Crystal & System & Functional & Remark & Calculated gap of the cell at Γ (before the molecule comes) [eV] & Calculated gap of the cell at Γ (with the molecule beside it, before it reacts) [eV] & Calculated gap of the cell at Γ (at the transition state) [eV] & Calculated gap of the cell at Γ (in the product) [eV] \\
\hline
organosilicate glass (SiCOH) with one methyl group to three Si (modelled as Si30C10O55H30) & reaction Si-CH3 + HF → Si-F + CH4 of one molecule with one Si-CH3 bond, at one 1.83 Å bond picked as typical, with the attacked Si bonded to 3 O and 1 C, and the leaving C to 3 H and 1 Si at angles of 110°, 110° and 112° to the bond & PBE0-D3(BJ) on r2SCAN+rVV10 geometries & the glass is a bond-switching model & 7.95 & 8.00 & 7.97 & 7.94 \\
hydrogenated a-SiCN containing 39 atom % H (Si$_{36}$N$_{22}$C$_{28}$H$_{54}$ supercell) & reaction Si-CH3 + CH3OH → Si-OCH3 + CH4 of one molecule with one Si-CH3 bond, for one representative 1.86 Å Si–C bond, attacked Si coordinated by 3 N and 1 C, leaving C by 3 H and 1 Si, at 109°, 112° and 113° to the breaking bond & PBE0-D3(BJ) on r2SCAN+rVV10 geometries & the glass is a bond-switching model & 5.49 & 5.52 & 5.50 & 5.53 \\
a-Si:H with 10 at.% H (H$_{12}$Si$_{108}$ model) & reaction Si-H + H2O → Si-OH + H2 of one molecule with one Si-H bond, at one 1.49 Å bond picked as typical, with the attacked Si bonded to H at 1.49, H at 1.49, Si at 2.34 and Si at 2.36 Å, and the leaving H to 1 Si & PBE0-D3(BJ) on r2SCAN+rVV10 geometries & a learned potential made the glass & 2.44 & 2.39 & 2.42 & 2.42 \\
organosilicate glass (SiCOH) with CH2 as a quarter of its bridges (modelled as Si32C16O48H32) & reaction Si-O + NH3 → Si-NH2 + H-O of one molecule with one Si-O bond, at one 1.62 Å bond picked as typical, with the attacked Si bonded to 4 O, and the leaving O to 2 Si at an angle of 136° to the bond & PBE0-D3(BJ) on r2SCAN+rVV10 geometries & the glass is a bond-switching model & 7.17 & 6.91 & 6.97 & 6.79 \\